| crystal | case | method | (+/0) CTL above the VBM [eV] | (+/0) CTL below the CBM [eV] |
|---|---|---|---|---|
| 2H-AlN | B dopant on an Al site next to a vacant N site, total magnetization (μB): 0 for q = +1, 1 for q = 0 | DD-r2SCAN | 5.12 | 1.53 |